HSE06 predicts that Se on Si's site next to a vacancy of Si in diamond cubic Si in Fd-3m (charge -1, spin 1/2, about Cs symmetry, nucleus: Si with 4 Si at 2.36 to 2.38 Å, 6.22 Å from the atom with the most spin, mean of 2 alike) (remark: sensitive to the k-mesh; rough, as it's sensitive to the k-mesh; the isotropic part lacks core polarization) has an isotropic ²⁹Si hyperfine coupling a of -13.7 MHz and an axial ²⁹Si hyperfine coupling b (A∥ = a + 2b) of -1.88 MHz.

ωB97M-V/SMD//B3LYP-D4 with no outer waters gives the aqueous conversion of [Co(H3SiO4)(H2O)5]⁺ (octahedral, quartet, ligand bound by 1 O, protonated at O ×3) to [Co(H3SiO4)(H2O)4]⁺ (trigonal bipyramidal, quartet, ligand bound by 1 O, protonated at O ×3) (balanced by liquid water; ligand, in any protonation state: silicate) (remark: not checked against measurements) a standard Gibbs energy change at 25 °C of 16.1 kJ/mol.

ωB97M-V//r2SCAN+rVV10 gives the etch step (*O)3Si(OH) + HF(g) → (*O)3SiF + H2O(g) (HF replacing OH, with a neighbouring group of the surface as the proton's relay) on silanol-terminated alpha-cristobalite SiO2 (101) surface, 4.9 OH nm⁻², all single silanols (1.63 nm² surface cell) (remark: r2SCAN+rVV10 missed its lab check on barriers) an activation barrier (from the adsorbed state) of 1.80 eV, a transition-state energy (relative to the separated reactants) of 1.17 eV and a reverse barrier (from the adsorbed products) of 1.65 eV.

PBEsol ΔSCF on r2SCAN+rVV10 geometries gives a C atom (in C6H18N3Zr; bonded to 3 H and N; C-N 1.46 Å) of reacted Zr(NMe2)4 (split into C6H18N3Zr (on O and Zr) and C2H6N (on Zr)) on clean (-111)-oriented monoclinic ZrO2 surface (adsorbate coverage of 0.75 per nm²) (remark: its lab check passed, but had no case like this; other products may be lower) a core-level C 1s binding energy (from the vacuum level of the adsorbate-free surface, calibrated to one measured line) of 289.94 eV.

RPBE//rev-vdW-DF2 predicts that N atom adsorbed on the Si-terminated TaSi2(10-12) surface (remark: the same calculation in rev-vdW-DF2 missed its lab check; the surface itself rearranges) has a formation energy (against NH3(g) and H2(g)) of -0.08 eV.

HSE06 predicts that a vacant Si site near the SiO2/4H-SiC interface, SiO2 on both polar faces (in 4H-SiC, 5.8 Å from interface 1 on the Si face (0001) facing SiO2, bonded to 4 C) (remark: one site in one model; the defect moves or rebonds away from this site; this method missed its lab check) has a transition level above valence band of amorphous SiO2 (+1/0) of 4.06 eV, a transition level below conduction band of amorphous SiO2 (+1/0) of 3.41 eV, a transition level above valence band of 4H-SiC (0/-2) of 2.40 eV, a transition level below conduction band of 4H-SiC (0/-2) of 0.74 eV, a transition level above valence band of amorphous SiO2 (0/-2) of 4.49 eV and a transition level below conduction band of amorphous SiO2 (0/-2) of 2.99 eV.

HSE06 predicts that Ru on Hf's site in monoclinic HfO2 in P21/c (charge +1, spin 3/2, about C1 symmetry, nucleus: O with 1 Ru at 1.87 Å and 2 Hf at 2.13 to 2.20 Å, 1.87 Å from the atom with the most spin) has a net p spin on the atom (in its PAW sphere) of 0.158 electrons.

ωB97M-V//PBE0-D3(BJ) predicts that the gas-phase reaction Pt(CH3)2(cod) → Pt(cod) + C2H6 (cod: 1,5-cyclooctadiene) (remark: not checked against measurements) has a reaction enthalpy at 298 K of 181.1 kJ/mol.

PBE0-D3(BJ)//ωB97X-D3(BJ) predicts that dissociative electron ionisation of an isolated TaF5(C2H4) molecule into TaF5⁺, neutral C2H4 and 2 outgoing electrons (remark: not checked against measurements) has a thermochemical threshold energy at 0 K of 13.67 eV.

r2SCAN predicts that an O atom (bonded to 2 In and 1 Zn; 3.30 Å from the defect) at an O vacancy (charge +2; the missing O was bonded to 1 In and 2 Zn; nearest metals Zn at 1.9 Å, Zn at 2.3 Å, In at 2.4 Å, Zn at 3.3 Å and In at 3.3 Å) in amorphous phase of InGaZnO4 (270 K/ps quench) (remark: such values missed their lab check; a learned potential made the glass) has a quadrupole coupling C_Q of ¹⁷O of 5.38 MHz and a field-gradient asymmetry η of 0.52.

r2SCAN predicts that an O atom (neighbours Ga at 1.85 Å (which has 3 O), Ga at 1.85 Å (4 O), Zn at 1.94 Å (3 O); 2.44 Å from the defect) at an O vacancy (charge +1; the missing O was bonded to 3 Ga and 1 Zn; nearest metals Ga at 1.6 Å, Zn at 2.2 Å, Ga at 2.5 Å, Ga at 2.5 Å and Ga at 3.2 Å) in gallium zinc oxide (amorphous, 5 Ga per 1 Zn) (remark: not checked against measurements; a learned potential made the glass; this form is never the stable one in HSE06) has an isotropic ¹⁷O hyperfine coupling of -81.0 MHz, a principal ¹⁷O hyperfine value (smallest in size) of -69.0 MHz, a principal ¹⁷O hyperfine value (middle in size) of -70.0 MHz and a principal ¹⁷O hyperfine value (largest in size) of -104 MHz.

DLPNO-CCSD(T)/CBS//B3LYP-D4 plus ωB97M-V/SMD solvation with no outer waters and a literature proton hydration energy gives the loss of H⁺ from [VOF2(H2O)3]⁺ to give [VOF2(OH)(H2O)2] in water (remark: the same calculation in ωB97M-V/SMD missed its lab check; the method's mean absolute error on like measurements is 4.4 log units) a pKa at 25 °C of -9.0.

r2SCAN gives 3C-SiC (F-43m) with N on 0.926% of the Si sites (4.5×10²⁰ cm⁻³) (periodic array of neutral dopants, at the undoped r2SCAN lattice, site symmetry 3m, no spin-orbit coupling) (remark: not checked against measurements) a calculated mean energy of the majority-spin N p level in the gap (above the valence band edge) of 0.98 eV, a calculated bottom of the majority-spin N p level in the gap (above the valence band edge) of 0.93 eV, a calculated top of the majority-spin N p level in the gap (above the valence band edge) of 1.00 eV, a filling of the majority-spin N p level in the gap of 100 % and a share on N of the majority-spin N p level in the gap of 36 %.

harmonic transition-state theory on rev-vdW-DF2 gives dissociation of adsorbed CH3O into CH3* and O* on Al-terminated RuAl(100) (remark: this method missed its lab check on barriers) a log10 of the forward rate constant in s⁻¹ (200 °C) of -3.5, a log10 of the forward rate constant in s⁻¹ (300 °C) of -0.3, a log10 of the forward rate constant in s⁻¹ (400 °C) of 1.8 and a log10 of the backward rate constant in s⁻¹ (300 °C, per site at unit coverages) of -7.7.

rev-vdW-DF2 gives scission of CH3CH* into CH3C* and H* on Si-terminated MnP-type RhSi(011) (cell axes ordered b < a < c) (remark: this method missed its lab check) an activation barrier from the adsorbed reactant of 1.23 eV.

scalar-relativistic LDA gives an isolated neutral Ge–Tl atom pair (ΔE = E_pair − ΣE_atom, lowest electronic state identified) (remark: not checked against measurements) an interaction energy (0.35 Å apart) of 8928.9 eV, an interaction energy (0.4 Å apart) of 6148.5 eV, an interaction energy (0.45 Å apart) of 4346.4 eV, an interaction energy (0.5 Å apart) of 3103.4 eV, an interaction energy (0.6 Å apart) of 1636.5 eV and an interaction energy (0.7 Å apart) of 929.0 eV.

B2GP-PLYP-D3(BJ)//ωB97X-D3(BJ) predicts that the reaction CoF(CO)2(g) → Co(CO)2(g) + F(g) (remark: not checked against measurements; the double hybrid and the other functionals disagree; spin-contaminated) has a bond dissociation energy at 0 K of 3.55 eV.

r2SCAN+rVV10 gives acetone adsorbed on bare Rh(111) (not dissociated, surface concentration 1.01E14 cm-2) (remark: this method missed its lab check) an adsorption energy (negative if bound) of -1.19 eV.

r2SCAN+rVV10//rev-vdW-DF2 predicts that the CH3OH* fragmentation step giving CH3* + OH* on an Ir(211) slab (remark: not checked against measurements) has a reaction energy (each species adsorbed separately) of -1.38 eV.

G0W0 from r2SCAN + r2SCAN relaxation energies predicts that interstitial Fe in ScAl7N8 in Cm (an ordered alloy) (remark: a lower state may be missing; less sure for a partly filled d or f shell; an unsure finite-size correction; the host's gap may be too narrow; not converged with the cell's size; not checked against measurements) has a transition level above valence band (+3/+2) of 1.12 eV.

LDA gives P42/nmc-phase HfO2 whose cation sites are 12.5% Bi and whose O sites are 3.12% vacant, the vacancies compensating the dopant (fully relaxed Hf28Bi4O62 supercell, one special quasi-random structure) (remark: the same calculation in r2SCAN+rVV10 missed its lab check; the tetragonal cell is distorted, and is tetragonal only on average) a mean static permittivity (at fixed strain) of 34.1, a lowest principal static permittivity (at fixed strain) of 23.6, a middle principal static permittivity (at fixed strain) of 36.5 and a highest principal static permittivity (at fixed strain) of 42.2.

r2SCAN+rVV10 predicts that layered hexagonal GaN doped with 8.33 cat% Sc, held flat (film constrained in plane to the (0001) net of the wurtzite phase, equibiaxial strain +1%, alloy modeled by one Ga44Sc4N48 SQS) has a volume per cation site of 22.30 Å³, a c/a ratio of 1.517 and a mean in-plane stress (positive if tensile) of -14.0 GPa.

r2SCAN-D4/SMD//B3LYP-D4 with 12 explicit outer waters gives the solution-phase reaction C4H6O6 + [SiO2(OH)2]²⁻ → H2O + [Si(C4H3O6)(OH)3]²⁻ (solvent: water) (ligand, in any protonation state: L-tartrate) (remark: not checked against measurements, and ωB97M-V/SMD's mean absolute error on binding constants is 1.8 log units) a log10 of the equilibrium constant at 25 °C of 14.3.

PBEsol gives vacancy-compensated monoclinic P21/c ZrO2 (12.5 cation% La, 3.12% of O sites vacant) with the dopants in successively filled adjacent cation layers perpendicular to [010] of the polar phase (no external stress, supercell composition Zr28La4O62) a mean static permittivity (at fixed strain) of 22.6, a lowest principal static permittivity (at fixed strain) of 19.8, a middle principal static permittivity (at fixed strain) of 23.3 and a highest principal static permittivity (at fixed strain) of 24.7.